SrCaLaBiO6 (Pc) by r²SCAN → principal EFG component V$_{zz}$ at the Sr site -5.97 ×10²¹ V/m², asymmetry parameter η of the Sr EFG tensor 0.22, magnitude of C$_Q$(Sr) 44.0 MHz, maximum strontium nuclear quadrupole resonance (NQR) frequency 7.31 MHz, principal EFG component V$_{zz}$ at the Ca site -0.79 ×10²¹ V/m², asymmetry parameter η of the Ca EFG tensor 0.77
monoclinic CsBeH$_3$ (C2/m, No. 12) by r²SCAN → magnitude of C$_Q$(Be) 0.863 MHz, maximum beryllium nuclear quadrupole resonance (NQR) frequency 0.440 MHz
Au₂I₈U (P1̄, #2) by r2SCAN+rVV10 → I 5p-band center vs. E$_F$ (occupied states) -2.15 eV
V3Cr3As2 (R32) by r²SCAN → enthalpy of formation -0.25 eV per atom